P6_422 TaSi2(0001)/I4/mcm CuAl2(110) junction, coincidence cell 2; r2SCAN+rVV10; work of separation 2.82 J/m²; shortest distance across 2.39 Å; contact potential -0.0561 eV
Pm-3m Ca3BiN(100)/R-3c Al2O3(01-12) junction; r2SCAN+rVV10; work of separation 1.77 J/m²; shortest distance across 1.82 Å; interface dipole -1.04 eV